compound & symmetry & functional & volume per atom [Å3/atom] \\
\hline
ScHfCoNi & F-43m & DFT (r2SCAN) & 16 \\
EuClF (europium fluorochloride) & P4/nmm & DFT (r2SCAN) & 22 \\
C12H14AgF6N6P & C2/c & r²SCAN+rVV10 & 9 \\
ZrZn11 & I41/amd & DFT (r2SCAN) & 15 \\
Am2MoN4 & Fddd & DFT (r2SCAN) & 15 \\
C19H12CoN4O4 & Cc & r²SCAN+rVV10 & 10 \\
Sc2ZrAl3 & Imma & DFT (r2SCAN) & 19 \\
Pd8AlSi2 & C2/m & DFT (r2SCAN) & 15 \\
Cu3Ga7 & Im-3m & DFT (r2SCAN) & 16 \\
V2Pd9Bi & P4/mmm & DFT (r2SCAN) & 16 \\
Sr2AgHg & Amm2 & DFT (r2SCAN) & 33 \\
BaRuAuP & P4/nmm & DFT (r2SCAN) & 23 \\
NaAgSe & Pnma & DFT (r2SCAN) & 21 \\
Pd5SnSe & P4/mmm & DFT (r2SCAN) & 17 \\
Y2PdGa2 & C2/m & DFT (r2SCAN) & 21 \\
CrCuAl2 & P4/mmm & DFT (r2SCAN) & 14 \\
Ca3Ni4Al4 & I-43m & DFT (r2SCAN) & 18 \\
MnNi6Ir2 & P-1 & DFT (r2SCAN) & 12 \\
Sc3IrGa5 & P-62m & DFT (r2SCAN) & 17 \\
Sr2YPd3Sb4 & P-4m2 & r²SCAN+rVV10 & 25 \\
Ag2FeSn3Se8 & R-3m & DFT (r2SCAN) & 25 \\
Sc2Mn4Cu3C3 & C2/c & DFT (r2SCAN) & 12 \\
Cu2PdIn & F-43m & DFT (r2SCAN) & 15 \\
LaRh2Al3 & Cmcm & DFT (r2SCAN) & 18 \\